Simulation summary

Calculations on B4AsP3 (space group P-43m) with DFT-PBEsol (remark: doubtful) yield a low-frequency dielectric constant of 10. Calculations on ZnMg2N2 (space group I4/mmm) with PBEsol+D3(BJ) yield a mean atomic volume of 11 A^3/atom. With DFT-PBEsol, we obtain for LiHfPtGa (space group F-43m) a K_0 of 150 GPa. Calculations on AlCuBe2Te4 (space group I-42m) (at 1.5 GPa) with DFT-PBEsol yield a low-frequency dielectric constant of 10. Calculations on ordered In0.6Ga0.2Al0.2As (space group Cm) with DFT-r2SCAN yield a directionally averaged hole effective mass (harmonic mean) of 0.102 m_0. With DFT-r2SCAN, we obtain for ordered Zn2Se0.5S0.5Po (space group I-4) (+3% uniaxial strain along [110], other dimensions held) an E_strain of 6.381 meV atom⁻¹ and a stress along the uniaxial loading direction (positive for tension) of 2.564 GPa. With PET-OMat-S (machine-learned potential), we obtain for ordered Sc0.2Ga0.2Al0.6N (space group Imm2) a softest optical mode frequency at q = 0 (negative if unstable) of 128.1 1/cm. Calculations on VRu2 (space group Immm) with DFT-r2SCAN yield a longest Ru–neighbour distance in the first coordination sphere of 2.730 Å. With DFT-PBEsol, we obtain for InFe5 (space group P-3m1) a K_0 of 165 GPa. With DFT-PBEsol, we obtain for CoNiTa (space group P6_3/mmc) a N(E) within ~0.2 eV of E_F of 0.762 states/eV per atom, a G_Hill of 50.98 GPa, a modulus of elasticity (Hill average) of 143.0 GPa, an elastic stiffness c11 of 339.8 GPa, an elastic stiffness c12 of 264.0 GPa and an elastic stiffness c13 of 140.5 GPa. Calculations on LuZn (space group Pm-3m) (on the lattice of ZrZn) with DFT-r2SCAN yield a λ_ep of 0.462 and an electron mean free path λ (300 K) of 4.282 nm. Calculations on Rb2SnGeSbBi (space group Cm) with DFT-r2SCAN yield a G_Hill of 14.40 GPa, a modulus of elasticity (Hill average) of 36.02 GPa, a highest Γ-point phonon frequency of the simulation cell of 194.8 1/cm, a formation energy referenced to the P3m1 phases of Rb2Sn2SbBi and Rb2Ge2SbBi of 8.269 meV atom⁻¹, a Hill-averaged Poisson ratio of 0.251 and a v_L (polycrystal) of 2.919 km/s. With DFT-r2SCAN, we obtain for CuAgLi (space group P3m1) a N(E) within ~0.2 eV of E_F of 0.277 states/eV per atom, an avg. Fermi velocity v_F of 10.81 10⁵ m/s, a free-carrier plasma energy averaged over all directions of 7.803 eV, a free-carrier plasma energy in the ab plane of 8.689 eV, a c-axis Drude plasma frequency of 5.630 eV and an orientationally averaged ρλ figure of merit of 9.042 10⁻¹⁶ Ω m². With r²SCAN+D3(BJ), we obtain for ordered Sn0.5Ge0.5Se2 (space group C2/m) (-0.75% biaxial strain in the (100) plane) (remark: without LO-TO splitting) a top zone-centre optical mode of 277 1/cm. Calculations on Al2In3N2P3 (space group R3m) (+2.4% uniaxial strain along [1-100]) with DFT-HSE06 yield a calculated energy band gap of 0.0 eV. With DFT-r2SCAN, we obtain for ordered ScAl0.5Ga0.5 (space group P4/mmm) a crystal density of 4.098 g/cm3, a mean NN distance of 2.907 Å, a cell length a of 4.752 Å, a lattice parameter c of 3.348 Å and an average Al-site bond length (8 nearest neighbors) of 2.907 Å. As measured, unstrained V2O3 (R-3c) has an ordered moment of 1.2 μB (for V). Calculations on karelianite (V2O3) (-2% biaxial strain in the (10-10) plane) with DFT-HSE06 yield a maximum local spin moment of 1.650 Bohr magnetons. With DFT (LDA), we obtain for Ba2IrZnO6 (space group Fm-3m) (remark: not the ground state; doubtful) a mean atomic volume of 13 A^3/atom. Calculations on Zr2TiPdSi4 (space group Pm) with rMS-RPBEl yield a N(E) within ~0.2 eV of E_F of 0.507 states/eV per atom. With DFT-r2SCAN, we obtain for SnPb2S2Te (space group P-3m1) (remark: without LO-TO splitting) a top zone-centre optical mode of 217 1/cm. With DFT-PBEsol, we obtain for AuGeBi (space group P3m1) (remark: without LO-TO splitting) a top zone-centre optical mode of 158 1/cm. Calculations on FeLiO2 (space group C2/m) with DFT-r2SCAN yield a mean atomic volume of 9 A^3/atom. With DFT-HSE06, we obtain for Al3CoTa2 (space group R-3m) an elastic stiffness c33 of 374.8 GPa, an elastic stiffness c44 of 125.8 GPa, a Hill-averaged Poisson ratio of 0.252, a v_L (polycrystal) of 5.938 km/s, a transverse wave speed c_T in a polycrystalline solid of 3.421 km/s and a Debye temperature from elastic constants of 464.0 K. With DFT-PBEsol, we obtain for Ag4Mg2LaSr5 (space group I4/mmm) a mean atomic volume of 30 A^3/atom.